wurtzite AlN (P63mc), B on Al's site next to Zr on Al's site, charge 0, spin 1/2, about C1 symmetry, nucleus: Al with 4 N at 1.87 to 1.94 Å, 2.89 Å from the atom with the most spin | DD-PBE0 on HSE06 geometries | ²⁷Al quadrupolar coupling constant: -4.35 MHz | Voronoi atomic spin population ρ: 0.055 electrons
α-Al₂O₃, calcium–carbon defect pair (CaAl–CO), charge -1, spin 1, about C1 symmetry, nucleus: Al with 5 O at 1.87 to 2.03 Å and 1 C at 1.91 Å, 1.91 Å from the atom with the most spin | DD-PBE0 on HSE06 geometries | ²⁷Al quadrupolar coupling constant: -13.5 MHz | Voronoi atomic spin population ρ: 0.009 electrons